Simulation summary

Crystal, Symmetry, System, Theory, Remark, Result
rutile stannic oxide, -, silver interstitial, r2SCAN with HSE06 band edges, a lower state may be missing, ZPL (h⁺ capture at q = +1) 1.43 eV; relaxation energy for hole capture in charge state +1 1.02 eV; average phonon energy for hole capture in charge state +1 33 meV; classical activation barrier to radiationless hole capture at a centre of charge +1 0.04 eV
polar orthorhombic hafnium dioxide, "Pca21, no. 29", iridium on the hafnium site, DD-RSH-CAM, -, "zero-phonon energy for electron capture at a centre of charge 0 3.87 eV; relaxation energy E_rel (electron capture, initial charge 0) 0.94 eV; mean phonon energy of the q → q − 1 electron-capture transition with q = 0 73 meV; lower-bound estimate of the Huang–Rhys parameter S for electron trapping in charge state 0 12.8; configuration-coordinate crossing-point barrier for electron capture by the 0 charge state 2.30 eV; Eem (radiative e⁻ capture, initial charge 0) 2.94 eV"
tetragonal barium titanium oxide, "P4mm, no. 99", tungsten on the titanium site, DD-RSH-CAM, the perfect host is probably unstable at 0 K, "ZPL (h⁺ capture at q = +1) 3.24 eV; relaxation energy for hole capture in charge state +1 1.12 eV; average phonon energy for hole capture in charge state +1 79 meV; Huang–Rhys factor S (lower bound, hole capture, q = +1) 14.1; classical activation barrier to radiationless hole capture at a centre of charge +1 1.00 eV; PL peak position for radiative hole capture by the +1 charge state 2.12 eV"
Al7InN8, "Cm, no. 8", "boron interstitial, chemically ordered alloy", DD-RSH-CAM, a lower state may be missing; this method missed its lab check on levels, "ZPL (h⁺ capture at q = +2) 2.94 eV; relaxation energy for hole capture in charge state +2 1.35 eV; average phonon energy for hole capture in charge state +2 90 meV; Huang–Rhys factor S (lower bound, hole capture, q = +2) 15.0; classical activation barrier to radiationless hole capture at a centre of charge +2 0.47 eV; PL peak position for radiative hole capture by the +2 charge state 1.59 eV"
GeSi3, "P-4m2, no. 115", "copper on the germanium site, chemically ordered alloy", DD-RSH-CAM, this method missed its lab check on levels, "ZPL (h⁺ capture at q = -1) 0.45 eV; relaxation energy for hole capture in charge state -1 0.17 eV; average phonon energy for hole capture in charge state -1 31 meV; Huang–Rhys factor S (lower bound, hole capture, q = -1) 5.6; classical activation barrier to radiationless hole capture at a centre of charge -1 0.11 eV; PL peak position for radiative hole capture by the -1 charge state 0.28 eV"
sapphire (aluminium oxide), -, lithium on the aluminum site, DD-RSH-CAM, -, "zero-phonon energy for electron capture at a centre of charge -1 7.08 eV; relaxation energy E_rel (electron capture, initial charge -1) 1.68 eV; mean phonon energy of the q → q − 1 electron-capture transition with q = -1 76 meV; lower-bound estimate of the Huang–Rhys parameter S for electron trapping in charge state -1 22.0; configuration-coordinate crossing-point barrier for electron capture by the -1 charge state 4.35 eV; Eem (radiative e⁻ capture, initial charge -1) 5.40 eV"
1T-hafnium disulphide, "P-3m1, no. 164", arsenic on the hafnium site, DD-RSH-CAM, may be too shallow; a less sure level; this method missed its lab check on levels, "zero-phonon energy for electron capture at a centre of charge 0 1.53 eV; relaxation energy E_rel (electron capture, initial charge 0) 0.38 eV; mean phonon energy of the q → q − 1 electron-capture transition with q = 0 33 meV; lower-bound estimate of the Huang–Rhys parameter S for electron trapping in charge state 0 11.6; configuration-coordinate crossing-point barrier for electron capture by the 0 charge state 0.88 eV; Eem (radiative e⁻ capture, initial charge 0) 1.15 eV"
greenockite (cadmium(II) sulfide), -, nitrogen on the sulfur site, r2SCAN+rVV10 with HSE06 band edges, this method missed its lab check on levels, "zero-phonon energy for electron capture at a centre of charge 0 1.59 eV; relaxation energy E_rel (electron capture, initial charge 0) 0.19 eV; emission FWHM at room temperature for electron capture in charge state 0 0.23 eV"
zinc-blende gallium(III) antimonide, -, zinc interstitial, DD-RSH-CAM, an unsure finite-size correction; a lower state may be missing; this method missed its lab check on levels, "zero-phonon energy for electron capture at a centre of charge +1 0.53 eV; relaxation energy E_rel (electron capture, initial charge +1) 0.05 eV; Eem (radiative e⁻ capture, initial charge +1) 0.48 eV; emission FWHM at room temperature for electron capture in charge state +1 0.12 eV"
3R-molybdenum(IV) sulfide, -, tantalum interstitial, r2SCAN+rVV10 with HSE06 band edges, a lower state may be missing; a charge may not be stable, "zero-phonon energy for electron capture at a centre of charge +2 0.79 eV; relaxation energy E_rel (electron capture, initial charge +2) 0.06 eV; emission FWHM at room temperature for electron capture in charge state +2 0.13 eV"
2H-WSe2, P63/mmc, Mn on W's site, r2SCAN+rVV10 with HSE06 band edges, this method missed its lab check on levels, ZPL (h⁺ capture at q = -1) 0.91 eV; relaxation energy for hole capture in charge state -1 0.04 eV; emission FWHM at room temperature for hole capture in charge state -1 0.11 eV
w-aluminium nitride, -, molybdenum on the aluminum site, DD-RSH-CAM, -, "ZPL (h⁺ capture at q = 0) 4.28 eV; relaxation energy for hole capture in charge state 0 0.81 eV; average phonon energy for hole capture in charge state 0 89 meV; Huang–Rhys factor S (lower bound, hole capture, q = 0) 9.0; classical activation barrier to radiationless hole capture at a centre of charge 0 3.75 eV; PL peak position for radiative hole capture by the 0 charge state 3.48 eV"
zinc-blende GeSi, "F-43m, no. 216", manganese on the germanium site, DD-RSH-CAM, this method missed its lab check on levels, zero-phonon energy for electron capture at a centre of charge 0 0.57 eV
GaAl7N8, Cm, "W on Ga's site, an ordered alloy", HSE, -, "zero-phonon energy for electron capture at a centre of charge +2 3.03 eV; relaxation energy E_rel (electron capture, initial charge +2) 0.78 eV; mean phonon energy of the q → q − 1 electron-capture transition with q = +2 95 meV; lower-bound estimate of the Huang–Rhys parameter S for electron trapping in charge state +2 8.2; configuration-coordinate crossing-point barrier for electron capture by the +2 charge state 1.62 eV; Eem (radiative e⁻ capture, initial charge +2) 2.25 eV"
ferroelectric LiNbO3, R3c, Sb on Li's site, r2SCAN with HSE06 band edges, -, "ZPL (h⁺ capture at q = +2) 2.98 eV; relaxation energy for hole capture in charge state +2 1.13 eV; average phonon energy for hole capture in charge state +2 59 meV; Huang–Rhys factor S (lower bound, hole capture, q = +2) 19.3; classical activation barrier to radiationless hole capture at a centre of charge +2 0.75 eV; emission FWHM at room temperature for hole capture in charge state +2 0.67 eV"
h-boron nitride, -, arsenic interstitial, r2SCAN+rVV10 with HSE06 band edges, a lower state may be missing, "ZPL (h⁺ capture at q = -1) 3.25 eV; relaxation energy for hole capture in charge state -1 0.69 eV; average phonon energy for hole capture in charge state -1 95 meV; Huang–Rhys factor S (lower bound, hole capture, q = -1) 7.2; classical activation barrier to radiationless hole capture at a centre of charge -1 2.38 eV; emission FWHM at room temperature for hole capture in charge state -1 0.62 eV"
tetragonal zirconium oxide, -, zinc on the zirconium site, DD-RSH-CAM, -, "zero-phonon energy for electron capture at a centre of charge +1 4.98 eV; relaxation energy E_rel (electron capture, initial charge +1) 1.87 eV; mean phonon energy of the q → q − 1 electron-capture transition with q = +1 45 meV; lower-bound estimate of the Huang–Rhys parameter S for electron trapping in charge state +1 41.2; configuration-coordinate crossing-point barrier for electron capture by the +1 charge state 1.29 eV; Eem (radiative e⁻ capture, initial charge +1) 3.11 eV"
rutile (titania), -, molybdenum on the titanium site, HSE, -, "ZPL (h⁺ capture at q = +1) 2.18 eV; relaxation energy for hole capture in charge state +1 1.07 eV; average phonon energy for hole capture in charge state +1 77 meV; Huang–Rhys factor S (lower bound, hole capture, q = +1) 13.9; classical activation barrier to radiationless hole capture at a centre of charge +1 0.29 eV; PL peak position for radiative hole capture by the +1 charge state 1.11 eV"
hafnium zirconate, "P21, no. 4", "aluminum interstitial, chemically ordered alloy", r2SCAN with HSE06 band edges + a polaron self-interaction correction, a lower state may be missing; a charge may not be stable, "ZPL (h⁺ capture at q = +2) 4.45 eV; relaxation energy for hole capture in charge state +2 1.08 eV; average phonon energy for hole capture in charge state +2 61 meV; Huang–Rhys factor S (lower bound, hole capture, q = +2) 17.8; classical activation barrier to radiationless hole capture at a centre of charge +2 2.64 eV; emission FWHM at room temperature for hole capture in charge state +2 0.66 eV"
zinc-blende aluminium arsenide, "F-43m, no. 216", tantalum interstitial, DD-RSH-CAM, a lower state may be missing; this method missed its lab check on levels, "ZPL (h⁺ capture at q = +1) 1.20 eV; relaxation energy for hole capture in charge state +1 0.19 eV; average phonon energy for hole capture in charge state +1 41 meV; Huang–Rhys factor S (lower bound, hole capture, q = +1) 4.7; classical activation barrier to radiationless hole capture at a centre of charge +1 1.34 eV; PL peak position for radiative hole capture by the +1 charge state 1.01 eV"
3C-carborundum, "F-43m, no. 216", palladium interstitial, DD-RSH-CAM, a lower state may be missing; this method missed its lab check on levels, "zero-phonon energy for electron capture at a centre of charge +1 1.37 eV; relaxation energy E_rel (electron capture, initial charge +1) 0.57 eV; mean phonon energy of the q → q − 1 electron-capture transition with q = +1 58 meV; configuration-coordinate crossing-point barrier for electron capture by the +1 charge state 0.28 eV; Eem (radiative e⁻ capture, initial charge +1) 0.80 eV; emission FWHM at room temperature for electron capture in charge state +1 0.48 eV"
hexagonal germanium oxide, -, chromium on the germanium site, DD-RSH-CAM, this method missed its lab check on levels, ZPL (h⁺ capture at q = -1) 5.66 eV; relaxation energy for hole capture in charge state -1 1.61 eV; average phonon energy for hole capture in charge state -1 93 meV; classical activation barrier to radiationless hole capture at a centre of charge -1 2.55 eV; PL peak position for radiative hole capture by the -1 charge state 4.05 eV; emission FWHM at room temperature for hole capture in charge state -1 0.94 eV
wurtzite gallium(III) nitride, "P63mc, no. 186", molybdenum interstitial, r2SCAN with HSE06 band edges, a lower state may be missing; an unsure finite-size correction, "zero-phonon energy for electron capture at a centre of charge +3 1.66 eV; relaxation energy E_rel (electron capture, initial charge +3) 0.58 eV; mean phonon energy of the q → q − 1 electron-capture transition with q = +3 62 meV; lower-bound estimate of the Huang–Rhys parameter S for electron trapping in charge state +3 9.4; configuration-coordinate crossing-point barrier for electron capture by the +3 charge state 0.50 eV; emission FWHM at room temperature for electron capture in charge state +3 0.49 eV"
α-arsenic(III) selenide, -, "carbon on the selenium site, 4e position, CN = 2 (As), average neighbour distance 2.41 Å", r2SCAN+rVV10 with HSE06 band edges, a lower state may be missing, "ZPL (h⁺ capture at q = -2) 1.34 eV; relaxation energy for hole capture in charge state -2 0.32 eV; average phonon energy for hole capture in charge state -2 25 meV; Huang–Rhys factor S (lower bound, hole capture, q = -2) 12.7; classical activation barrier to radiationless hole capture at a centre of charge -2 0.80 eV; emission FWHM at room temperature for hole capture in charge state -2 0.32 eV"